{"compound": "HfMoO5", "space_group": "Pm", "system": "uniaxial [100] strain of -4.5%, laterally clamped", "method": "GGA-PBE", "remark": "doubtful", "energy relative to the unstrained cell [meV/atom]": 20.98}
{"compound": "CdMgTe2", "space_group": "P3m1", "system": "biaxially strained by +0.75% in the (0001) plane", "method": "PET-MAD-S 1.6 (machine-learned potential)", "energy relative to the unstrained cell [meV/atom]": 0.784, "mean in-plane stress, positive in tension [GPa]": 0.489}
{"compound": "GaS6Ti2Tl", "space_group": "Pmm2", "system": "-0.5% uniaxial strain parallel to [100]", "method": "GGA-PBEsol", "energy relative to the unstrained cell [meV/atom]": 0.148, "uniaxial stress, positive in tension [GPa]": -0.406}
{"compound": "Hg4SSe3", "space_group": "P3m1", "system": "+2.4% biaxial strain parallel to (0001), zero out-of-plane strain", "method": "AM05", "energy relative to the unstrained cell [meV/atom]": 14.82, "mean in-plane stress, positive in tension [GPa]": 3.306}
{"compound": "NbTe4W", "system": "2D sheet, both in-plane lattice constants changed by +2%", "method": "GGA-PBEsol", "remark": "doubtful", "energy relative to the unstrained cell [meV/atom]": 9.559}
{"compound": "CaO4Sr", "space_group": "I422", "system": "+1.5% uniaxial strain parallel to [001]", "method": "GGA-PBEsol", "energy relative to the unstrained cell [meV/atom]": 1.900, "uniaxial stress, positive in tension [GPa]": 3.263}
{"compound": "B1 silicon carbide", "system": "biaxially strained by +1% in the (001) plane", "method": "GFN1-xTB (tight binding)", "energy relative to the unstrained cell [meV/atom]": 2.758, "mean in-plane stress, positive in tension [GPa]": 4.655}
{"compound": "Ga3AlP4", "space_group": "Amm2", "system": "-0.75% biaxial strain in the (001) plane", "method": "GFN1-xTB (tight binding)", "energy relative to the unstrained cell [meV/atom]": 0.827, "mean in-plane stress, positive in tension [GPa]": -0.809}
{"compound": "Ba2O6TiZr", "space_group": "P4mm", "system": "+2% uniaxial strain parallel to [100]", "method": "DFT-LDA", "energy relative to the unstrained cell [meV/atom]": 4.326, "uniaxial stress, positive in tension [GPa]": 5.218}
{"compound": "In4AlAs5", "space_group": "I-4m2", "system": "-2.4% uniaxial strain along [100]", "method": "GGA-PBEsol", "energy relative to the unstrained cell [meV/atom]": 3.987, "uniaxial stress, positive in tension [GPa]": -1.946}
{"compound": "In5GaSe5S", "space_group": "P3m1", "system": "+3% uniaxial strain along [1-100]", "method": "SevenNet-l3i5+D3(BJ) (machine-learned potential)", "energy relative to the unstrained cell [meV/atom]": 3.824, "uniaxial stress, positive in tension [GPa]": 1.488}
{"compound": "Al4W", "space_group": "I4/m", "system": "biaxially strained by +1.2% in the (100) plane", "method": "SevenNet-0 (machine-learned potential)", "energy relative to the unstrained cell [meV/atom]": 0.901, "mean in-plane stress, positive in tension [GPa]": 0.807}
{"compound": "W2Mo2Se5Te3", "space_group": "P3m1", "system": "-3% uniaxial strain along [11-20], other dimensions held", "method": "rev-vdW-DF2", "energy relative to the unstrained cell [meV/atom]": 11.30, "uniaxial stress, positive in tension [GPa]": -5.550}
{"compound": "β-tin", "space_group": "I4_1/amd", "system": "+2% biaxial strain parallel to (001), zero out-of-plane strain", "method": "PET-OMat-S (machine-learned potential)", "energy relative to the unstrained cell [meV/atom]": 8.076, "mean in-plane stress, positive in tension [GPa]": 2.155}
{"compound": "Ge5Si3", "space_group": "Pmm2", "system": "uniaxial [100] strain of +1.5%, laterally clamped", "method": "MACE-MPA-0 (machine-learned potential)", "energy relative to the unstrained cell [meV/atom]": 2.125, "uniaxial stress, positive in tension [GPa]": 2.017}
{"compound": "As2Ga3InSb2", "space_group": "Pm", "system": "biaxially strained by -3% in the (001) plane", "method": "GGA-PBEsol", "energy relative to the unstrained cell [meV/atom]": 18.59, "mean in-plane stress, positive in tension [GPa]": -3.727}
{"compound": "Ga2SiTe", "space_group": "P3m1", "system": "biaxially strained by -1% in the (0001) plane", "method": "DFT-LDA", "energy relative to the unstrained cell [meV/atom]": 2.383, "mean in-plane stress, positive in tension [GPa]": -1.546}
{"compound": "AlGa4P5", "space_group": "Cm", "system": "biaxially strained by +2% in the (001) plane", "method": "SevenNet-0 (machine-learned potential)", "energy relative to the unstrained cell [meV/atom]": 5.608, "mean in-plane stress, positive in tension [GPa]": 2.209}
{"compound": "TiSnS4", "space_group": "P-3m1", "system": "+0.8% biaxial strain in the (0001) plane", "method": "PBE+D3(BJ)", "energy relative to the unstrained cell [meV/atom]": 1.197, "mean in-plane stress, positive in tension [GPa]": 1.268}
{"compound": "anatase-type zirconium dioxide", "system": "uniaxial [001] strain of +1%, laterally clamped", "method": "rigid-ion Morse (force field)", "energy relative to the unstrained cell [meV/atom]": 1.009, "uniaxial stress, positive in tension [GPa]": 2.266}
{"compound": "As3GaIn4P2", "space_group": "Imm2", "system": "biaxially strained by +3% in the (100) plane", "method": "MACE-MPA-0 (machine-learned potential)", "energy relative to the unstrained cell [meV/atom]": 16.18, "mean in-plane stress, positive in tension [GPa]": 3.086}
{"compound": "SnGeBi2Te5", "space_group": "Cm", "system": "+3.6% uniaxial strain along [100], other dimensions held", "method": "PET-MAD-S 1.6 (machine-learned potential)", "energy relative to the unstrained cell [meV/atom]": 7.452, "uniaxial stress, positive in tension [GPa]": 1.811}
{"compound": "GeSi", "space_group": "Ama2", "system": "uniaxial [100] strain of +1.6%, laterally clamped", "method": "r²SCAN", "energy relative to the unstrained cell [meV/atom]": 2.796, "uniaxial stress, positive in tension [GPa]": 2.726}
{"compound": "C3GePb4", "space_group": "P-4m2", "system": "biaxially strained by +2% in the (001) plane", "method": "GGA-PBEsol", "remark": "doubtful", "energy relative to the unstrained cell [meV/atom]": 4.954}
{"compound": "As4In5P", "space_group": "I-4", "system": "+2% biaxial strain parallel to (001), zero out-of-plane strain", "method": "SevenNet-0 (machine-learned potential)", "energy relative to the unstrained cell [meV/atom]": 6.540, "mean in-plane stress, positive in tension [GPa]": 1.716}
{"compound": "As2Fe2K", "space_group": "I4/mmm", "system": "-4.5% uniaxial strain parallel to [110]", "method": "MACE-MPA-0 (machine-learned potential)", "energy relative to the unstrained cell [meV/atom]": 12.68, "uniaxial stress, positive in tension [GPa]": -4.569}
{"compound": "GeO8Si2Sn", "space_group": "P3", "system": "biaxially strained by +2.4% in the (0001) plane", "method": "MACE-MPA-0 (machine-learned potential)", "energy relative to the unstrained cell [meV/atom]": 3.863, "mean in-plane stress, positive in tension [GPa]": 1.403}
{"compound": "C3Si", "space_group": "R3m", "system": "biaxially strained by -0.75% in the (0001) plane", "method": "MEAM (force field)", "energy relative to the unstrained cell [meV/atom]": 1.682, "mean in-plane stress, positive in tension [GPa]": -5.063}
{"compound": "fcc yttrium trihydride", "system": "+2.4% biaxial strain parallel to (001), zero out-of-plane strain", "method": "PET-OMat-S (machine-learned potential)", "energy relative to the unstrained cell [meV/atom]": 5.576, "mean in-plane stress, positive in tension [GPa]": 4.109}
{"compound": "bcc vanadium", "system": "biaxially strained by +0.5% in the (110) plane", "method": "EAM (force field)", "energy relative to the unstrained cell [meV/atom]": 0.437, "mean in-plane stress, positive in tension [GPa]": 0.992}
{"compound": "Cu2NiPbS4", "space_group": "I-4", "system": "+1.6% uniaxial strain parallel to [001]", "method": "SevenNet-0 (machine-learned potential)", "energy relative to the unstrained cell [meV/atom]": 0.265, "uniaxial stress, positive in tension [GPa]": 0.268}
{"compound": "ZrCl4", "space_group": "P2/c", "system": "+1.5% biaxial strain in the (010) plane, other dimensions held", "method": "PET-OMat-S+D3(BJ) (machine-learned potential)", "energy relative to the unstrained cell [meV/atom]": 1.152, "mean in-plane stress, positive in tension [GPa]": 0.416}